Formula, Functional, Remark, "Forward barrier E_a,fwd, referenced to the adsorbed reactant [eV]"
the reaction Ru(CH2CHCH2)2* → Ru(CH2CHCH2)* + CH2CHCH2* on Ru(0001), r2SCAN+rVV10//rev-vdW-DF2, "the same calculation in rev-vdW-DF2 missed its lab check; close to its periodic image, so may depend on the cell's size", 0.50